Ba5P4 [Cmce], +3% biaxial strain in the (001) plane, other dimensions held / vdW-DF2 / energy relative to the unstrained structure: 14.73 meV/atom / half-trace of the in-plane stress tensor (compression negative): 2.173 GPa
α′-InAg3, +2.25% shear strain between [001] and [110] / LDA (remark: doubtful) / energy relative to the unstrained structure: 0.242 meV/atom